Calculated properties

- orthorhombic MgSc$_2$GeSi in Cmmm, #65: DFT-PBE enthalpy of formation -0.69 eV per atom
- hexagonal SnZnY in P6$_3$/mmc, #194: DFT (r2SCAN) enthalpy of formation -0.69 eV per atom
- tetragonal Cu$_4$SiO$_4$ in I$\bar{4}$m2, #119: DFT (r2SCAN) enthalpy of formation -1.21 eV per atom
- tetragonal Fe$_2$SrO$_4$ in I$\bar{4}$, #82: r2SCAN+U enthalpy of formation -2.08 eV per atom
- trigonal TlRbF$_4$ in P$\bar{3}$m1, #164: hybrid DFT (HSE06) enthalpy of formation -2.21 eV per atom
- tetragonal InZn$_2$Y$_2$H$_2$ in P4bm, #100: DFT (r2SCAN) enthalpy of formation -0.53 eV per atom
- tetragonal ScCa$_2$CSb in P4/mmm, #123: r2SCAN+rVV10 enthalpy of formation -0.71 eV per atom
- KBaP in F-43m: DFT (r2SCAN) enthalpy of formation -0.88 eV per atom